According to r²SCAN+rVV10 with HSE06 band edges, tetragonal PbTiO<sub>3</sub>(100) covered by BaWO<sub>4</sub>(001) has a valence-band offset (BaWO<sub>4</sub> minus PbTiO<sub>3</sub>) of -2.30 eV and a conduction-band offset (BaWO<sub>4</sub> minus PbTiO<sub>3</sub>) of 1.06 eV.
At the r²SCAN+rVV10 level, P4/nmm Ta2Se(001) on P4/ncc Sr3SiO5(101) (remark: this method failed a lab check: work of separation) shows a work of separation of 0.524 J m-2.